Simulation summary

Co6 Fe1 Pt1 [No. 12] by r2SCAN -> bulk modulus 203 GPa